Calculated properties

PBEsol gives scandium tantalate (P21/c, #14) (keeping the YTaO4 lattice) a hole mass (harmonic mean over directions) of 2.646 m_e.
rev-vdW-DF2 predicts that MgGeO2 (C2/m, #12) (at p = 5 GPa) has a hole mass (harmonic mean over directions) of 0.631 m_e.
PW91 gives TaNaSO2 (P4/mmm, #123) (remark: doubtful) a hole mass (harmonic mean over directions) of 0.445 m_e.
PBE+D3(BJ) predicts that ordered Hg0.25Mg0.75S (P3m1, #156) has a hole mass (harmonic mean over directions) of 0.494 m_e.
r²SCAN+D4 gives ordered KBr0.75Cl0.25 (Im-3m, #229) a hole mass (harmonic mean over directions) of 1.093 m_e, a shear modulus (Hill average) of 11.22 GPa, a Young's modulus (Hill average) of 28.44 GPa, an elastic constant C11 of 48.59 GPa and an elastic constant C12 of 6.35 GPa.
r²SCAN+D3(BJ) predicts that H2SeO3 (P1) (at 4 GPa) has a hole mass (harmonic mean over directions) of 1.893 m_e.
PBE gives a sheet of Al2SeS (remark: doubtful) a hole mass (harmonic mean over directions) of 2.725 m_e.
PBE gives MoHfO5 (C2, #5) (remark: doubtful) a hole mass (harmonic mean over directions) of 2.916 m_e.
r2SCAN predicts that ordered Sn0.5Ge0.5O2 (P-421m, #113) has a hole mass (harmonic mean over directions) of 1.464 m_e.
PBE gives NbBiSr2O6 (Pmm2, #25) (remark: doubtful) a hole mass (harmonic mean over directions) of 1.079 m_e.
GFN1-xTB (tight binding) predicts that GeSi2N4 (Pm, #6) has a hole mass (harmonic mean over directions) of 1.958 m_e.
PBE+D3(BJ) gives ordered SnS1.5Se0.5 (Pmc21, #26) (-1.2% [010] uniaxial strain) (remark: doubtful) a hole mass (harmonic mean over directions) of 1.186 m_e.
r2SCAN gives NbTaAg2O6 (R3, #146) a hole mass (harmonic mean over directions) of 1.832 m_e.
PBE predicts that yttrium niobate (P21/c, #14) (-2.4% [001] uniaxial strain) (remark: doubtful: the differences between the cells may be largely numerical noise or rounding) has a hole mass (harmonic mean over directions) of 5.234 m_e.
LAK gives ordered Hf0.25Zr0.75O2 (C222, #21) (remark: doubtful) a hole mass (harmonic mean over directions) of 1.993 m_e.
r²SCAN+rVV10 gives HfSnO3 (R-3, #148) ((0001) biaxial strain, ε = +1.5%) a hole mass (harmonic mean over directions) of 0.567 m_e, an energy relative to the unstrained cell of 4.865 meV/atom and a mean in-plane stress, positive in tension of 3.180 GPa.